First-principles data

compound; space group; experiment; functional; formation energy per atom [eV atom⁻¹]
cubic AlV4S8; F-43m; -; MS2; -1.16
Cs2TeI6; Fm-3m; -; LAK; -0.91
EuBiW2O9; Pnma; -; DFT (r2SCAN); -2.37
rhombohedral manganese phosphorus triselenide; R-3; -; vdW-DF2; -0.25
zinc-blende cadmium telluride; F-43m; formation enthalpy = -24.3 kcal/mol (sphalerite); r2SCAN+D4; -0.55
natrotantite (Na2Ta4O11); -; -; vdW-DF3-opt2; -2.93
defect chalcopyrite zinc indium telluride; -; -; HSE06, corrected for spin-orbit coupling; -0.50
monoclinic aluminum molybdate; -; -; B3LYP; -2.55